Computed values

- TaMo4 (space group R-3m), (0001) surface, 18.2 Å film: SCAN workfunction 4.0 eV
- ordered Zr0.5Ti0.5O2 (1 0 0) surface (space group Pmma), 3.9 Å film: LDA+U CBM depth below vacuum 3.9 eV
- Ti2SeS (space group Imm2), (100) surface, 6.6 Å film: rev-vdW-DF2 (remark: doubtful: the gap is so narrow that the bands may be crossed or inverted) theoretical E_g 0.1 eV
- zinc-blende Si0.5Ge0.5: GFN1-xTB (tight binding) V/N 23 Å³ per atom